Simulation summary

amorphous SiO2 with 4.1 OH per nm², band of the symmetric C-H stretch of CH3 bonded to O (3 modes per cell) at the reacting site after the step O-H* + Si(nPr)(OMe)3 → O-Si(OMe)3* + C3H8, 1.5 nm² cell
functional: DFT (PBEsol)
remark: such values missed their lab check in r2SCAN+rVV10; one small patch, and a learned potential made the glass; the product may have lower forms
ω_harm (intensity-weighted mean): 2938 cm-1